[ωB97M-V/SMD//B3LYP-D4] TS of Al–N bond cleavage by OH⁻ in water, for the AlCl2(H2O)–NH2 cluster model of AlN, 3 further explicit waters, etchant at 1 mol/L, hydrolysis; at this point: Al-N breaks: Al(central)–N(leaving) Wiberg index = 0.11, IAO atomic charge at the Al centre = 1.21 e, leaving-nitrogen IAO charge = -0.84 e